Simulation summary

GGA-PBEsol gives BaAs$_{3}$ (C2/m, no. 12) (uniaxial ε_[001] = +2%, ε$_{⊥}$ = 0) a computed band gap of 0.00 eV.
TM predicts that BiNbO$_{4}$ (C2/c, no. 15) (-1.5% biaxial strain parallel to (010)) has a computed band gap of 2.63 eV. In the lab, unstrained BiNbO4 (phase not stated) shows a band gap of 2.6 eV.
HSE06+D3(BJ) predicts that VReTe4 (Cm) (at 4 GPa) has a computed band gap of 0.00 eV.
vdW-DF-C09 gives PbGe$_{3}$O$_{8}$ (Immm, no. 71) a computed band gap of 0.22 eV.
GGA-PBEsol gives KCrF2Cl2 (P4/mmm) (on the lattice of KTiF2Cl2) (remark: doubtful: the gap is so narrow that the bands may be crossed or inverted) a computed band gap of 0.08 eV.
LDA gives Hf$_{3}$ScP$_{4}$ (P3m1, no. 156) a computed band gap of 0.00 eV.
HSE06+D3(BJ) predicts that C$_{2}$H$_{6}$Cd (P2$_{1}$/c, no. 14) has a computed band gap of 4.79 eV.
TASK gives CuBiSb (I4mm, no. 107) (keeping the CuInSb lattice) a computed band gap of 0.00 eV.
HSE06 predicts that Li$_{2}$YScSe$_{4}$ (P2/m, no. 10) has a computed band gap of 2.11 eV.
HSE06 predicts that YCuZnAl$_{2}$ (I4mm, no. 107) has a computed band gap of 0.00 eV.
M11 gives Mg$_{3}$BN$_{3}$ (P4/mmm, no. 123) ((100)-plane biaxial strain: +1.5%, cell clamped out of plane) a computed band gap of 6.23 eV.
rev-vdW-DF2 predicts that Bi3SbSeTe5 (R3m) (at 0.5 GPa) has a computed band gap of 0.21 eV.